Simulation summary

1. non-crystalline HfO<sub>2</sub> with 6.7 surface OH groups per square nanometer, reaction O-H* + SiMe2(NMe2)2 → O-SiMe2(NMe2)* + HNMe2 (SiMe2(NMe2)2 = bis(dimethylamino)dimethylsilane), 1.19 nm² periodic slab model: optB88-vdW//r2SCAN+rVV10 (remark: r2SCAN+rVV10 missed its lab check on barriers; one patch of a glass that a learned potential made) activation barrier (from the adsorbed state) 0.65 eV, transition-state energy (relative to the separated reactants) -0.61 eV
2. Si<sub>2</sub>N<sub>2</sub>O/Si(001) stack, Si atom (bonded to 2 N at 1.73 to 1.78 Å and 2 Si at 2.27 to 2.45 Å; 0.3 Å into the amorphous Si2N2O from the interface) in a stack: r2SCAN ΔSCF on HSE06 geometries (remark: atoms' shifts narrowly missed their lab check; one small model of the interface; the frozen core made Si's shifts 12% too large in test molecules; includes this model's interface dipole) core-level Si 2p binding-energy shift (relative to the mean line inside the Si) 1.02 eV
3. cassiterite (stannic oxide), aluminum replacing tin complexed with antimony replacing tin, charge state 0: r2SCAN meta-GGA Bader charge of Sn (one atom 4.7 Å from the defect's centre) 2.56 e, Bader charge of Sn (one atom 4.9 Å from the defect's centre) 2.56 e
4. wurtzite aluminum nitride, nitrogen-on-aluminum antisite, charge -2, spin 1, about Cs symmetry, nucleus: N with 3 Al at 1.79 to 1.80 Å, 2.76 Å from the atom with the most spin, mean of 2 alike: HSE06 hybrid DFT isotropic ¹⁴N hyperfine coupling a 5.94 MHz, axial ¹⁴N hyperfine coupling b (A∥ = a + 2b) 1.48 MHz, quadrupole coupling eQVzz/h of ¹⁴N -0.45 MHz, field-gradient asymmetry η 0.63, net spin on the atom (in its Voronoi cell) 0.053 electrons, net s spin on the atom (in its PAW sphere) 0.005 electrons
5. NbAs (I41md), free-standing 0.69 nm thick (100) film, 4 atomic layers, with 2.4 H atoms/nm² adsorbed in an ordered layer on the top face: r2SCAN meta-GGA (remark: this method missed its lab check on elements' work functions) work function (mean of the top and bottom faces) 4.55 eV
6. amorphous phase of In-Ga-Zn-O with 1:1:2 cation stoichiometry, Zn atom (bonded to 4 O; 3.83 Å from the defect) at an O vacancy holding one H (charge -1; as H on metal; the missing O was bonded to 2 In and 2 Zn; nearest metals Zn at 1.6 Å, In at 1.9 Å, Zn at 2.3 Å, In at 2.8 Å and Zn at 3.5 Å): r2SCAN meta-GGA (remark: not checked against measurements; a learned potential made the glass; metals trap two of the electrons, and in HSE06 such forms are almost never as stable as charge +1; without the cell's charged background, about 0.2 eV higher per unit of positive charge; with the core hole its sign may differ) initial-state Zn 1s binding-energy shift (relative to its element's mean in the defect-free film) -0.01 eV, initial-state Zn 1s binding-energy shift (relative to the same atom without the defect) 0.23 eV
7. N occupying the oxygen site in underdense a-InGaZnO<sub>4</sub> (ρ = 4.75 g cm⁻³), O site, original bond lengths 1.84 Å (Ga), 2.04 Å (In), 2.11 Å (In), Fermi energy at the CBM, relative to ½N<sub>2</sub> and ½O<sub>2</sub>: HSE06 (relaxed in HSE06) (remark: a learned potential made the glass; not checked against measurements, and a related check on crystals missed; one site in one model) formation energy (charge 0) 4.74 eV, formation energy (charge -1) 4.01 eV
8. calcium-doped HfO<sub>2</sub>, antipolar orthorhombic phase (Pbca), 3.12% of cation sites doped, 1.56% of oxygen sites vacant as compensation, coherent with the (001) plane of the polar phase at +3% biaxial strain, in its own most stable orientation, one SQS supercell (Hf<sub>31</sub>CaO<sub>63</sub>): DFT (PBEsol) (remark: not checked against measurements) energy relative to the polar Pca21 film -33.5 meV per formula unit
9. the aqueous equilibrium [Zn(H2O)6]²⁺ + C6H4O2²⁻ ⇌ [Zn(C6H4O2)(H2O)4] + 2 H2O, ligand, in any protonation state: catecholate: r2SCAN-D4/SMD//B3LYP-D4 with 12 explicit outer waters (remark: the same calculation in ωB97M-V/SMD missed its lab check; the method's mean absolute error on like measurements is 1.9 log units) log10 of the binding constant at 25 °C 11.6
10. non-crystalline SiO<sub>2</sub> bearing 4.1 surface OH groups per nm², reaction O-H* + SiH(NMe2)3 → O-Si(NMe2)3* + H2 (first ligand exchange), computational cell spanning 1.45 nm^2: HSE06-D3(BJ)//r2SCAN+rVV10 (remark: r2SCAN+rVV10 missed its lab check on barriers; includes a rearrangement after desorption; one patch of a glass that a learned potential made) overall barrier (largest rise from any state to a later one, desorption included) 1.87 eV
11. amorphous phase of In-Ga-Zn-O with 1:1:4 cation stoichiometry, O atom (bonded to 1 Ga and 3 Zn; to 1 Ga and 2 Zn without the defect; 3.45 Å from the defect) at interstitial H (charge -1; as a hydroxyl; nearest metals In at 2.4 Å, Zn at 2.5 Å, In at 2.6 Å, Zn at 2.6 Å and Ga at 3.5 Å): LAK on r2SCAN geometries (remark: such values missed their lab check; a learned potential made the glass; it may ionize in a larger cell; metals trap two of the electrons, and in HSE06 such forms are almost never as stable as charge +1) quadrupole coupling C_Q of ¹⁷O -2.32 MHz
12. adsorbate-free CoSi<sub>2</sub>(111) cut to expose an intact Si-Co-Si sandwich layer, surface Co atom (bonded to 7 Si, and to Cl of the adsorbate; 0.5 Å below the adsorbate-free surface's top heavy atom) beside reacted WCl5 (split into Cl2W (on Co and Si), 2 × Cl (on Si) and Cl (on Co and Si)), adsorption density 0.91 nm⁻²: RPBE ΔSCF on r2SCAN+rVV10 geometries (remark: its lab check passed, but had no case like this; its calibration, in a metal, may not carry over; other products may be lower) core-level Co 2p3/2 binding energy (from the Fermi level, calibrated to one measured line) 778.39 eV
13. palladium monosilicide (Pnma, #62), silicon self-interstitial: RPBE (remark: the same calculation in r2SCAN missed its lab check on diffusion in compounds; its lowest form is Si on Pd's site plus Pd interstitial; a lower path may exist) migration barrier (along a) 0.91 eV, activation energy of diffusion, formation plus migration (along a, stoichiometric crystal at 300 °C) 3.12 eV, migration barrier counted from the lowest metastable state on its path (along a) 0.34 eV
14. an isolated pair of neutral Ru and Ba atoms, lowest electronic state found, spin-unrestricted: scalar-relativistic r2SCAN net number of unpaired spins (1.6 Å apart) 0.00, net number of unpaired spins (1.8 Å apart) 0.00, net number of unpaired spins (2 Å apart) 0.00, net number of unpaired spins (2.2 Å apart) 2
15. Ga-doped rutile TiO<sub>2</sub> with 2 Ga replacing Ti and 1 O vacancy per 8 formula units, (110) epilayer, +2% biaxial strain, most stable atomic arrangement identified, sp. gr. P1: DFT-LDA (remark: not checked against measurements; for one orientation of the dopants) calculated band gap 2.09 eV
16. Mo (Im-3m), free-standing 0.73 nm thick (111) film, 8 atomic layers: r2SCAN meta-GGA (remark: not checked against measurements) excess energy over the bulk crystal (0 K) 0.897 eV/atom, excess energy per nominal surface area (0 K) 3.33 J/m²
17. clean Ge(001)-2x1, reaction SiH3CH3(g) → SiH2CH3* + H* (dissociative adsorption; SiH2CH3 goes to the Sn atom and H to the Ge atom) at neighbouring atoms of two dimers in one row (bare Ge and bare Sn), 2.56 nm² simulation cell: rev-vdW-DF2//r2SCAN+rVV10 (remark: r2SCAN+rVV10 missed its lab check on barriers) activation barrier (from the adsorbed state) 0.78 eV, transition-state energy (relative to the separated reactants) 0.41 eV, reverse barrier 1.13 eV, overall barrier (largest rise from any state to a later one) 0.78 eV
18. an O vacancy with added H near the interface of amorphous Al2O3 on amorphous InGa3Zn2O8, 0.4 Å into the amorphous Al2O3 from interface 2: r2SCAN meta-GGA (remark: one site in one model; one charge is only metastable; the passivant doesn't stay bonded at the defect; includes a wider rearrangement of the stack; the same calculation in HSE06 missed its lab check) transition level above valence band of amorphous InGa3Zn2O8 (+3/+1) 1.92 eV
19. dissociation of adsorbed CH<sub>3</sub>C(C)CCH<sub>2</sub> into adsorbed CH<sub>3</sub>CC and adsorbed CH<sub>2</sub>C on the Ru/Si-terminated (110) surface of CsCl-type RuSi: harmonic transition-state theory on optB88-vdW//rev-vdW-DF2 (remark: the same calculation in rev-vdW-DF2 missed its lab check on barriers) log10 of the forward rate constant in s⁻¹ (200 °C) 2.1, log10 of the forward rate constant in s⁻¹ (300 °C) 4.2, log10 of the forward rate constant in s⁻¹ (400 °C) 5.7, log10 of the backward rate constant in s⁻¹ (300 °C, per site at unit coverages) 7.1
20. Ti2Pd3 (Cmcm), r2SCAN structure, axes c < b < a: r2SCAN + spin-orbit coupling ballistic conductance per area (across the (111) plane) 0.470 ×10¹⁵ S/m²
21. clean Si(001)-2×1, strained by +1.5% in its plane, reaction SiH4(g) → SiH3* + H* (dissociative adsorption) at the two atoms of one dimer (bare Si and bare Si), 2.44 nm² cell: transition-state theory on rev-vdW-DF2//r2SCAN+rVV10 (remark: r2SCAN+rVV10 missed its lab check on barriers) log10 of the rate constant of crossing the barrier in s⁻¹ (from the adsorbed state, 800 °C) 10.8
22. hydroxylated β-Ga<sub>2</sub>O<sub>3</sub>(010) slab with initial terminal and bridging OH densities of 5.8 and 5.8 nm⁻², respectively, and Cl in place of 11.6 OH per nm², removal of one surface atom as GaCl3(g), in-plane supercell area: 1.37 nm2: HSE06//r2SCAN+rVV10 (remark: not checked against measurements; a rebuilt layer, which a real surface needn't reach; an upper bound) removal energy (at the easiest site found, with any ligands taken from the surface) 0.88 eV
23. Te on Mo's site in free-standing monolayer 2H-MoTe2: r2SCAN+rVV10 (remark: not checked against measurements) formation energy when neutral (from solid Te and bcc Mo) 3.95 eV, formation energy when neutral (Mo-rich) 4.28 eV, formation energy when neutral (Te-rich) 3.29 eV
24. gaseous Mo(NH3), name: amminemolybdenum: CCSD(T)//ωB97X-D3(BJ) (remark: not checked against measurements; the ion is at best metastable) anion vertical detachment energy 0.45 eV